First-principles data

Mg_Al substitutional at a three-N-backed Al dangling-bond site near a Si3N4/polar-face Al0.25Ga0.75N interface, interface 1: metal-face Al0.25Ga0.75N(0001)/Si3N4, 0.7 Å into Al0.25Ga0.75N by DFT-HSE06 (remark: one site in one model; one charge is only metastable; this method missed its lab check) -> defect transition level (0/-1) above E_V of Al0.25Ga0.75N 4.21 eV, defect transition level (-1/-2) above E_V of Al0.25Ga0.75N 4.56 eV
Ga dangling bond with three N back-bonds plus an added O atom near the interface between SiO2 and the polar faces of Al0.25Ga0.75N, interface 1: metal-face Al0.25Ga0.75N(0001)/SiO2, 0.6 Å into Al0.25Ga0.75N by DFT-r2SCAN (remark: one site in one model; a lower structure may be missing; the passivant also bonds to other atoms; the passivant doesn't stay bonded at the defect; the defect moves or rebonds away from this site; the same calculation in HSE06 missed its lab check) -> defect transition level (+1/-1) above E_V of Al0.25Ga0.75N 0.62 eV